Computed values

When the (010) surface of Sr3P4 (Fdd2) (12.9 Å film) is calculated with DFT-PBEsol, the electron affinity is 2.40 eV.
We ran DFT-PBEsol on rock-salt MgSe (0 0 1) (t_film = 16.3 Å) and found that its electron affinity is 3.43 eV.
We ran HSE06@PBE on the (11-20) surface of CdZnSe2 (P3m1) (4.1 Å film) and found that its electron affinity is 3.36 eV.
When rhombohedral InGaS3 (11-20) (R3c) (t_film = 9.5 Å) is calculated with r2SCAN+D3(BJ), the electron affinity is 5.28 eV.
When chalcopyrite MgSiAs2 (1 1 0) (t_film = 8.4 Å) is calculated with revPBE+D3(BJ), the electron affinity is 4.00 eV.
In the lab, Si3N4 (amorphous) shows an electron affinity of 2 eV. We ran RPBE+D3 on β-Si3N4 (0001) (t_film = 4.3 Å) and found that its electron affinity is 4.20 eV.
We ran PBE0@PBE on hexagonal BaCl2 (10-10) (P-62m) (t_film = 20.7 Å) and found that its electron affinity is 1.50 eV.
When a two-dimensional (2D) nanosheet of ordered CdI1.5Cl0.5 is calculated with PBE+D3, the electron affinity is 4.05 eV.
We ran DFT-PBE on the (010) surface of BiSbO4 (Cmmm) (3.7 Å film) and found that its electron affinity is 5.53 eV.
When monoclinic InGaAl2P4 (0 1 0) (Cm) (t_film = 7.9 Å) is calculated with DFT-PBEsol, the electron affinity is 4.11 eV.
Measurements on TiO2 (phase not stated) find an electron affinity of 4.1 eV (from conduction band minimum versus vacuum). We ran SCAN on a (1 0 0)-oriented surface of TiO2(B) (C2/m) (t_film = 5.8 Å) and found that its electron affinity is 4.57 eV.
We ran HSE06@PBE on orthorhombic Rb2S3 (1 0 0) (Cmc2_1) (t_film = 3.7 Å) and found that its electron affinity is 2.59 eV.